When the etch step CH3F(g) → CH3 (on 1 Sb) + F (on 1 Ga) (CH3F breaking its C-F bond) on clean GaSb(110) (cell area 1.58 nm²) is calculated with r2SCAN+rVV10 (remark: charges from the smooth valence density), the summed Bader partial charge of the atoms supplied by the gas (transition state) is -0.29 e and the q_Bader summed over the atoms from the gas (adsorbed product state) is -0.95 e.
We ran r2SCAN+rVV10 on the etch step PF3(g) → F (on 2 Ga) + PF2 (on 1 Ga and 1 O), with the surface's Ga-O parted (PF3 breaking its P-F bond) on pristine (010) facet of β-phase Ga2O3 (cell area 1.37 nm²) (remark: the saddle covers only a later part of the step; the surface is metastable, as it has a lower form; charges from the smooth valence density) and found that its summed Bader partial charge of the atoms supplied by the gas (transition state) is 0.19 e.
We ran r2SCAN+rVV10 on the reaction GaCl(g) + H* → GaHCl* (insertion in a surface bond) at a surface N atom on AlN(000-1) under H coverage (three in four outer atoms covered by H, A = 1.00 nm²) (remark: charges from the smooth valence density) and found that its total Bader charge of the incoming gas-phase atoms at the transition state is 0.41 e and its total atomic charge from Bader analysis of the atoms that came from the gas, products adsorbed is 0.77 e.
We ran r2SCAN+rVV10 on the etch step HCl(g) → Cl (on 1 Al) + H (on 1 O), with the surface's O-Al and O-Al parted (HCl splitting its H-Cl bond, starting over Al and O) on amorphous Al2O3 with 7.2 F per nm² (1.11 nm² cell) (remark: one patch of a glass that a learned potential made; the surface is metastable, as it has a lower form; charges from the smooth valence density) and found that its summed Bader partial charge of the atoms supplied by the gas (transition state) is -0.07 e.